Simulation summary

Ni3Te2 (space group P21/m), (010) surface, 3.8 Å film
functional: PBE
⟨d_NN⟩: 2.401 Å
z_max − z_min of the slab's atomic positions: 2.923 Å
shortest interatomic distance: 2.275 Å

AuSn, thin (10-10)-oriented layer, ca. 12 Å thick, outermost tin exchanged for silver
functional: PBE
⟨d_NN⟩: 2.802 Å
height difference Δz between the highest and lowest atoms: 9.026 Å
minimum distance d_min from a substitution site to any atom in the rest of the slab: 2.755 Å

(11-20) δ-tungsten mononitride surface, 14.2 Å slab
functional: PBEsol
⟨d_NN⟩: 2.142 Å
z_max − z_min of the slab's atomic positions: 12.64 Å
shortest interatomic distance: 2.086 Å

(11-20) AgAl2Ni surface (space group No. 160), 5.7 Å slab
functional: PBE
⟨d_NN⟩: 2.511 Å
z_max − z_min of the slab's atomic positions: 4.338 Å
shortest interatomic distance: 2.319 Å

AlBr4Tl (space group No. 12), 2D sheet, 1L
functional: rev-vdW-DF2
⟨d_NN⟩: 2.634 Å
height difference Δz between the highest and lowest atoms: 3.083 Å
a-axis length: 3.808 Å
b: 8.134 Å

magnesium silicon phosphide (MgSiP2) (space group No. 33), (0 1 0) surface plane, 4.0 Å slab
functional: PBEsol
⟨d_NN⟩: 2.232 Å
z_max − z_min of the slab's atomic positions: 2.995 Å
shortest interatomic distance: 2.123 Å

tin triphosphide (SnP3) (space group No. 166), (10-11) surface plane, 10.9 Å slab
functional: PBEsol
⟨d_NN⟩: 2.326 Å
z_max − z_min of the slab's atomic positions: 8.208 Å
shortest interatomic distance: 2.205 Å

Al2CTe (space group R3m), (11-20) surface, 5.5 Å film
functional: PBE
⟨d_NN⟩: 2.106 Å
z_max − z_min of the slab's atomic positions: 4.564 Å
shortest interatomic distance: 1.873 Å

(1 1 0) cubic lithium antimonide surface, 4.6 Å slab
functional: PBEsol
⟨d_NN⟩: 2.641 Å
z_max − z_min of the slab's atomic positions: 2.585 Å
shortest interatomic distance: 2.606 Å

L12 HfAl3 (space group Pm-3m), (111) surface, 16.4 Å film
functional: PBEsol
⟨d_NN⟩: 2.825 Å
z_max − z_min of the slab's atomic positions: 14.41 Å
shortest interatomic distance: 2.757 Å

(1 0 0) Al5As2P3 surface (space group No. 44), 3.9 Å slab
functional: PBEsol
⟨d_NN⟩: 2.324 Å
z_max − z_min of the slab's atomic positions: 2.755 Å
shortest interatomic distance: 2.295 Å

(1 1 0) tetragonal tungsten monoboride surface, 6.7 Å slab
functional: PBE
⟨d_NN⟩: 2.017 Å
z_max − z_min of the slab's atomic positions: 5.419 Å
shortest interatomic distance: 1.784 Å

(10-10) C3HfTa2 surface (space group No. 164), 11.0 Å slab
functional: PBEsol
⟨d_NN⟩: 2.113 Å
z_max − z_min of the slab's atomic positions: 9.782 Å
shortest interatomic distance: 1.991 Å

(11-20) CuInNi surface (space group No. 156), 6.3 Å slab
functional: LDA
⟨d_NN⟩: 2.498 Å
z_max − z_min of the slab's atomic positions: 4.956 Å
shortest interatomic distance: 2.411 Å

CoNiSi4 (space group Pmmn), (100) surface, 7.5 Å film
functional: PBEsol
⟨d_NN⟩: 2.298 Å
z_max − z_min of the slab's atomic positions: 5.769 Å
shortest interatomic distance: 2.274 Å

(1 1 0) chalcopyrite copper aluminum diselenide surface (space group No. 122), 5.9 Å slab
functional: PBEsol
⟨d_NN⟩: 2.358 Å
z_max − z_min of the slab's atomic positions: 4.580 Å
shortest interatomic distance: 2.324 Å

(11-20) CoScSeTe surface (space group No. 156), 7.4 Å slab
functional: LDA
⟨d_NN⟩: 2.415 Å
z_max − z_min of the slab's atomic positions: 6.532 Å
shortest interatomic distance: 2.264 Å

Na2ThF6 (space group P-62m), (10-10) surface, 15.6 Å film
functional: r2SCAN
⟨d_NN⟩: 2.253 Å
z_max − z_min of the slab's atomic positions: 13.90 Å
shortest interatomic distance: 2.185 Å

(10-10) wurtzite aluminum antimonide surface, 15.2 Å slab
functional: PBE
⟨d_NN⟩: 2.673 Å
z_max − z_min of the slab's atomic positions: 13.27 Å
shortest interatomic distance: 2.604 Å

(1 0 0) CoFeTe2 surface (space group No. 44), 7.9 Å slab
functional: PBEsol
⟨d_NN⟩: 2.435 Å
z_max − z_min of the slab's atomic positions: 6.320 Å
shortest interatomic distance: 2.311 Å

GeS2 (space group P42/nmc), sheet, 4 layers
functional: PBE+D3(BJ)
⟨d_NN⟩: 2.248 Å
height difference Δz between the highest and lowest atoms: 19.19 Å
mean spacing of neighbouring layers: 5.446 Å

SSeTi (space group No. 186), 2D sheet, 4 monolayers
functional: PBE+D3(BJ)
⟨d_NN⟩: 2.452 Å
height difference Δz between the highest and lowest atoms: 20.61 Å
mean spacing of neighbouring layers: 5.870 Å

(0001) C40 chromium disilicide surface, 4.2 Å slab
functional: r2SCAN
remark: doubtful
⟨d_NN⟩: 2.400 Å
z_max − z_min of the slab's atomic positions: 2.204 Å
shortest interatomic distance: 2.400 Å

MnNi2Si, thin (110)-oriented layer, ca. 8 Å thick, outermost manganese exchanged for beryllium
functional: PBE
⟨d_NN⟩: 2.334 Å
height difference Δz between the highest and lowest atoms: 5.863 Å
minimum distance d_min from a substitution site to any atom in the rest of the slab: 2.270 Å

(11-20) PtRh surface (space group No. 166), 5.5 Å slab
functional: PBEsol
⟨d_NN⟩: 2.599 Å
z_max − z_min of the slab's atomic positions: 3.944 Å
shortest interatomic distance: 2.589 Å

(11-20) Al2CaSi2 surface (space group No. 164), 6.2 Å slab
functional: PBEsol
⟨d_NN⟩: 2.580 Å
z_max − z_min of the slab's atomic positions: 4.517 Å
shortest interatomic distance: 2.461 Å

(0001) alpha-gallium oxide surface (space group No. 167), 4.5 Å slab
functional: r2SCAN
⟨d_NN⟩: 1.825 Å
z_max − z_min of the slab's atomic positions: 2.833 Å
shortest interatomic distance: 1.788 Å

wolframite-type MnMoO4 (space group P2/c), (001) surface, 7.5 Å film
functional: PBE
remark: not the ground state
⟨d_NN⟩: 1.840 Å
z_max − z_min of the slab's atomic positions: 7.024 Å
shortest interatomic distance: 1.757 Å

InGaAlAs3 (space group Imm2), (100) surface, 8.3 Å film
functional: PBE
⟨d_NN⟩: 2.508 Å
z_max − z_min of the slab's atomic positions: 6.863 Å
shortest interatomic distance: 2.456 Å

(0 0 1) rutile vanadium dioxide surface, 8.2 Å slab
functional: LDA
⟨d_NN⟩: 1.807 Å
z_max − z_min of the slab's atomic positions: 6.938 Å
shortest interatomic distance: 1.772 Å

TiRuO4 (space group Cmmm), (010) surface, 6.7 Å film
functional: PBE
⟨d_NN⟩: 1.892 Å
z_max − z_min of the slab's atomic positions: 6.072 Å
shortest interatomic distance: 1.826 Å

(0 1 0) Al4GaSb5 surface (space group No. 44), 10.9 Å slab
functional: r2SCAN
⟨d_NN⟩: 2.658 Å
z_max − z_min of the slab's atomic positions: 9.239 Å
shortest interatomic distance: 2.640 Å